1. MnBi2Se2Te2 (P1, #1), S_Se defect (next to 3 Bi), substituted fraction x = 1/8: B3LYP total spin magnetic moment of the cell 0.000 μB, largest on-site spin moment 4.385 μB
2. ordered W0.75Mo0.25O3 (P4, #75), N_O defect (site 4 of 6), 8.33% N doping: DFT (PBE) total spin magnetic moment of the cell 1 μB, largest on-site spin moment 0.399 μB
3. Y2ScInN4 (P4mm), C substituting for N (next to 4 In, 1 Sc and 1 Y), 1 in 16: DFT (PBEsol) (remark: doubtful) total spin magnetic moment of the cell 0.473 μB, largest on-site spin moment 0.120 μB
4. ordered Mg0.5Zn0.5O (Cmmm, #65), Vac_Zn[0] defect, supercell of 32 atoms: DFT (PBE) total spin magnetic moment of the cell 2 μB, largest on-site spin moment 0.384 μB
5. InGa2N3 (I-4m2, #119), Vac_In[0] defect, supercell of 30 atoms: DFT (PBE) total spin magnetic moment of the cell 3 μB, largest on-site spin moment 0.670 μB
6. MgCdSn2O6 (R3), In substituting for Sn (site 2 of 2), 25% In: RPBE (remark: doubtful) total spin magnetic moment of the cell 1 μB, largest on-site spin moment 0.132 μB
7. ordered In0.25Ga0.75S (P3m1, #156), Cl_S defect (site 1 of 4), 2.78% Cl doping: PBE+D3(BJ) (remark: doubtful: the moment doesn't fit the electron count, so bands are partly filled on this k-mesh) total spin magnetic moment of the cell 0.737 μB, largest on-site spin moment 0.016 μB
8. TaNbO5 (Pm, #6), Vac_O[0] defect (next to 2 Nb), supercell of 28 atoms: optB88-vdW (remark: doubtful: the moment doesn't fit the electron count, so bands are partly filled on this k-mesh) total spin magnetic moment of the cell 0.666 μB, largest on-site spin moment 0.233 μB
9. Li4CuCoO4 (P2/m, #10), Co_Cu[0] defect, supercell of 40 atoms: PBE+U (remark: doubtful) total spin magnetic moment of the cell 8 μB
10. Sn2GeSiO8 (Pm, #6), Al_Sn defect (site 2 of 2), 25% Al doping: DFT (PBE) (remark: doubtful) total spin magnetic moment of the cell 0.105 μB, largest on-site spin moment 0.028 μB
11. HfZrTi2O8 (Cm, #8), vanadium-on-Ti substitution (site 1 of 2), substituted fraction x = 1/6: r2SCAN meta-GGA total spin magnetic moment of the cell 1 μB
12. CuPt-ordered InP0.5As0.5, In_P[0] defect, supercell of 28 atoms: HSE06 hybrid DFT (remark: doubtful) total spin magnetic moment of the cell 0.003 μB
13. Mg3MnO4 (C2/m), Ni substituting for Mn, 1 in 6: revPBE+U total spin magnetic moment of the cell 2.999 μB, largest on-site spin moment 4.635 μB
14. ordered InSe0.75S0.25 (C2/m, #12), Pb_In defect (site 4 of 4), 6.25% Pb doping: PBEsol+D3 (remark: doubtful: the moment doesn't fit the electron count, so bands are partly filled on this k-mesh) total spin magnetic moment of the cell 0.717 μB, largest on-site spin moment 0.162 μB
15. ordered InAs0.5Sb0.5 (P-4m2, #115), Vac_Sb[0] defect, supercell of 32 atoms: DFT (PBEsol) (remark: doubtful) total spin magnetic moment of the cell 0.213 μB, largest on-site spin moment 0.017 μB
16. hexagonal lithium phosphide (P6_3/mmc, #194), Zn_Li defect (9-fold site), 1-in-54 doping, with +2% equibiaxial strain parallel to (0001): PBE+D3(BJ) (remark: doubtful) total spin magnetic moment of the cell 0.229 μB, largest on-site spin moment 0.018 μB
17. ordered Ge0.5Si0.5O2 (Cmmm, #65), Vac_Ge[0] defect, supercell of 24 atoms: DFT (PBE) (remark: doubtful: the moment doesn't fit the electron count, so bands are partly filled on this k-mesh) total spin magnetic moment of the cell 3.53 μB, largest on-site spin moment 0.514 μB
18. marcasite-type iron diselenide, Sb_Se defect, substituted fraction x = 1/16: DFT (PBEsol) (remark: doubtful: the moment doesn't fit the electron count, so bands are partly filled on this k-mesh) total spin magnetic moment of the cell 0.539 μB, largest on-site spin moment 0.107 μB
19. tetragonal CsAuCl3 perovskite, Cu_i[0] defect, supercell of 30 atoms: DFT (PBEsol) (remark: doubtful) total spin magnetic moment of the cell 0.396 μB, largest on-site spin moment 0.079 μB
20. AgPS3 (C2/m, #12), P_i[0] defect, supercell of 30 atoms: PBE+D3 total spin magnetic moment of the cell 1 μB, largest on-site spin moment 0.347 μB
21. WMoSe3Te (P3m1, #156), I_Se defect (site 6 of 6), 16.7% I doping: rev-vdW-DF2 (remark: doubtful) total spin magnetic moment of the cell 0.102 μB, largest on-site spin moment 0.061 μB
22. HfSiC2 (P3m1, #156), In_Si defect (site 3 of 3), substituted fraction x = 1/9: DFT (PBEsol) (remark: doubtful: the moment doesn't fit the electron count, so bands are partly filled on this k-mesh) total spin magnetic moment of the cell 0.585 μB, largest on-site spin moment 0.051 μB
23. ordered AlSe0.75S0.25 (Cm, #8), Al_S[0] defect, supercell of 32 atoms: DFT-LDA total spin magnetic moment of the cell 1 μB, largest on-site spin moment 0.269 μB
24. Bi3SbSe3Te3, Br substituting for Se (next to 3 Bi) in a sheet, 1 in 6: r2SCAN+D4 (remark: doubtful) total spin magnetic moment of the cell 0.333 μB, largest on-site spin moment 0.026 μB
25. ordered ZnSe0.5Te0.5 (R3m, #160), Bi_Se defect, 25% Bi doping: HSE06 hybrid DFT (remark: doubtful) total spin magnetic moment of the cell 0.000 μB, largest on-site spin moment 0.000 μB
26. K2SnGeSb2 (P3m1), In substituting for Sn (site 1 of 2), 1 in 8: r2SCAN+D3(BJ) (remark: doubtful) total spin magnetic moment of the cell 0.000 μB, largest on-site spin moment 0.000 μB
27. MoCoSi (F-43m), V substituting for Mo, 1 in 8: DFT (PBEsol) total spin magnetic moment of the cell 3.471 μB, largest on-site spin moment 0.257 μB
28. Sc6InN7 (R-3m, #166), Vac_Sc[0] defect (site 1 of 3), supercell of 42 atoms: DFT-LDA (remark: doubtful) total spin magnetic moment of the cell 1.064 μB
29. Mg2GeSiO6 (R3, #146), Al_Si defect, substituted fraction x = 1/4: DFT (PBE) total spin magnetic moment of the cell 0.999 μB, largest on-site spin moment 0.061 μB
30. Zn2GaAl3O8 (R-3m, #166), In_Zn defect, substituted fraction x = 1/4: r2SCAN meta-GGA (remark: doubtful) total spin magnetic moment of the cell 0.125 μB, largest on-site spin moment 0.038 μB
31. InAl2N3 (P3m1), Si substituting for Al (site 2 of 4), 1 in 12: r2SCAN meta-GGA (remark: doubtful) total spin magnetic moment of the cell 0.125 μB, largest on-site spin moment 0.008 μB
32. In2AlAs2Sb (P3m1), neutral Sb vacancy, 24-atom cell: DFT (PBEsol) (remark: doubtful: the moment doesn't fit the electron count, so bands are partly filled on this k-mesh) total spin magnetic moment of the cell 0.656 μB, largest on-site spin moment 0.063 μB